When the initial uptake of MoCl5 after the inhibitor 3-hexyne (100 Pa; a layer with a one-molecule gap in each cell wherever it stays) on clean molybdenum (110) versus OH-terminated amorphous HfO2 (6.7 OH/nm²) (precursor pressure of 10 Pa) is calculated with transition-state theory on optB88-vdW//r²SCAN+rVV10 (no better than guessing on published processes) (remark: r2SCAN+rVV10 missed its lab check on sticking probabilities; first steps on ideal surfaces, not a film's selectivity; one patch of a glass that a learned potential made; this approach missed its lab check on selectivity; uptake on HfO2 may be too high; uptake on Mo(110) may be too high), the log10 uptake rate on Mo(110) minus log10 uptake rate on HfO2 at 250 °C is 0.0, the log10 uptake rate on Mo(110) minus log10 uptake rate on HfO2 at 400 °C is 0.0 and the log10 uptake rate on Mo(110) minus log10 uptake rate on HfO2 at 550 °C is 0.0.